DFT results

1. CsPbBrCl2 perovskite in P4/mmm, No. 123, -1% biaxial strain in the (100) plane: DFT (LDA) m_e* 0.16 m0